Crystal & Space group & Case & observed & Functional & Theoretical band gap [eV] \\
\hline
V$_{2}$MgO$_{6}$ & C2/m & 16 GPa & - & DFT-HSE06 & 3.92 \\
WMo$_{5}$ & P4/mmm & - & - & DFT-PBEsol & 0.00 \\
fluorite-type CoSi2 & Fm-3m & +2% biaxial strain in the (111) plane & - & DFT (LDA) & 0.00 \\
ScCaSb & P4/nmm & - & - & DFT-r2SCAN & 0.00 \\
stannite-type ZnCu$_{2}$SiTe$_{4}$ & - & 3 GPa & ZnCu2SiTe4 (stannite, I-42m) at ambient pressure: band gap = 1.47 eV (300 K, direct) & DFT-HSE06 & 1.17 \\
TaAgF$_{6}$ & R$\bar{3}$m & - & - & CAM-B3LYP+SOC & 8.76 \\
RuB & P$\bar{6}$m2 & biaxially strained by -2% in the (10$\bar{1}$0) plane & - & DFT-HSE06 & 0.00 \\
Ag2CdGeTe2Se2 & C2 & +1.5% biaxial strain in the (100) plane, other dimensions held & - & HSE12 & 0.93 \\
beta-WO$_{3}$ & Pbcn & 6 GPa & WO3 (γ, monoclinic I) at ambient pressure: band gap = 2.6 eV (298 K) & M08-SO & 6.01 \\
Na$_{2}$TeO$_{4}$ & I$\bar{4}$2m & - & - & DFT (LDA) & 2.73 \\
Ga$_{2}$AuLa & R$\bar{3}$m & biaxially strained by -1.5% in the (0001) plane & - & DFT-HSE06 & 0.00 \\
W3CrSi2C6 & P3m1 & - & - & DFT-HSE06 & 0.00 \\
Al$_{3}$Ag$_{2}$LiO$_{6}$ & C2/m & - & - & DSH & 4.36 \\
PdNb$_{6}$Ta & Pm$\bar{3}$ & - & - & DFT-r2SCAN & 0.00 \\
BaLuO6I & P312 & - & - & DD-r²SCANH+SOC & 5.98 \\
InSc$_{3}$N$_{4}$ & Cmmm & biaxially strained by +4.5% in the (001) plane & - & DFT-PBEsol & 0.47 \\
CuSiSO$_{2}$ & Pmc2$_{1}$ & 4 GPa & - & DFT (LDA) & 0.00 \\
Li$_{2}$H$_{6}$PtO$_{6}$ & P$\bar{3}$ & under biaxial strain of -2.25% in the (0001) plane, other dimensions fixed & - & r²SCAN+D3(BJ) & 3.13 \\
Cu3TaS3Se & R3m & - & - & GW (G₀W₀@r²SCAN) & 2.70 \\
Al$_{2}$Sr$_{3}$As$_{4}$ & C2/c & biaxially strained by +1.5% in the (100) plane & - & DD-PBE0 & 1.84 \\
ScGaSe2O6F2 & Pm & on the lattice of LuScSe2O6F2 & - & DSH & 5.41 \\
NbTaMg$_{4}$N$_{6}$ & Cm & biaxially strained by +0.8% in the (100) plane & - & DFT-r2SCAN & 3.20 \\
Sc$_{2}$La$_{4}$O$_{9}$ & P$\bar{3}$m1 & with the lattice vectors of La$_{4}$Y$_{2}$O$_{9}$ & - & DFT-PBEsol & 2.87 \\
tetragonal Cu2CdTiS4 & I-42m, no. 121 & -1.5% uniaxial strain along [100], other dimensions held & - & DFT-r2SCAN & 0.88 \\
CuAgAl2Se4 & I-4 & - & - & WC & 0.93 \\
Al$_{3}$Au$_{2}$CuTi$_{2}$Hf & Amm2 & - & - & DFT-PBEsol & 0.00 \\
Pd$_{2}$WTi$_{3}$ & Cmmm & 4.5 GPa & - & HSE12s+SOC & 0.00 \\
V3S2 & I4/mmm & at 3 GPa & - & r²SCAN+rVV10 & 0.00 \\
CdHgSe$_{2}$ & R3m & with the lattice vectors of HgZnSe$_{2}$ & - & TASK & 0.70 \\
CaGeO3 perovskite & Pnma & -2.25% biaxial strain in the (100) plane, other dimensions held & - & DFT-HSE06 & 4.52 \\
BaAu2Cu3 & P6/mmm & - & - & DFT-r2SCAN & 0.00 \\
Cu$_{8}$Ru & I4/mmm & 6 GPa & - & DFT-HSE06 & 0.00 \\